diamond cubic Si (space group Fd-3m), As on Si's site next to interstitial O by DFT-r2SCAN → E_bind for As_Si¹⁺ + Oᵢ⁰ ⇌ (As_Si-Oᵢ)¹⁺ (positive if bound) 0.16 eV
wurtzite AlN (space group P63mc), Ga on Al's site next to Hf on Al's site by DFT-r2SCAN → E_bind for Ga_Al⁰ + Hf_Al¹⁺ ⇌ (Ga_Al-Hf_Al)¹⁺ (positive if bound) 0.02 eV, E_bind for Ga_Al⁰ + Hf_Al⁰ ⇌ (Ga_Al-Hf_Al)⁰ (positive if bound) 0.01 eV, E_bind for Ga_Al⁰ + Hf_Al¹⁻ ⇌ (Ga_Al-Hf_Al)¹⁻ (positive if bound) 0.39 eV
Bi₆SeO₁₂ (space group R3̄, no. 148), (213̄4) face, top layer 2 O, then 3 O, from the bulk band edges by DFT-r2SCAN → electron affinity 3.40 eV
Ta-W compound Ta₃W (space group Cmmm, no. 65), (001) face, top layer Ta, then W and, on the other side, top layer Ta, then Ta and W by DFT-r2SCAN → average surface energy 2.62 J m⁻², average isotropic surface stress (positive = tensile) 3.6 N/m
AgCd₂InS₄ (silver cadmium indium sulfide) (space group I4̄2m, no. 121), Mg_In center, at the defect's most favorable μ limit by r²SCAN+rVV10 with HSE06 band edges → formation energy with the Fermi level at midgap 0.62 eV
TlBiS₂ (thallium bismuth sulfide) (space group R3̄m, no. 166), S_Bi center by r²SCAN+rVV10 with HSE06 band edges → no-phonon line energy for electron trapping by the defect in charge state 0 0.63 eV, reorganisation energy λ for electron capture by a centre of charge 0 0.27 eV, avg. phonon energy (e⁻ capture at q = 0) 23 meV, lower bound on the HR factor for electron capture at charge 0 11.8, classical ΔE_b for nonradiative electron capture at charge 0 0.12 eV, luminescence peak if a centre of charge 0 captures an electron radiatively 0.36 eV
LaHBrF (space group R3̄m, no. 166) by r²SCAN+rVV10 → V/N 19.1 Å³/atom
CuDy₃GeSe₇ (space group P6₃, no. 173), Ni_Cu center by r²SCAN with HSE06 band edges → PL FWHM (300 K, electron capture, initial charge +1) 0.39 eV